DFT results

| Formula | Case | Method | Remark | Bader charge QB (reacting In, TS) [e] | Bader charge QB (reacting H, TS) [e] |
|---|---|---|---|---|---|
| clean (110) surface of InP | reaction PH2C(CH3)3(g) → PHC(CH3)3* + H* (dissociative adsorption; PHC(CH3)3 goes to the In atom and H to the P atom) at two top atoms that face each other across a trough (bare In and bare P), simulation cell of area 1.47 nm² | r2SCAN+rVV10 | charges from the smooth valence density | 0.88 | 0.01 |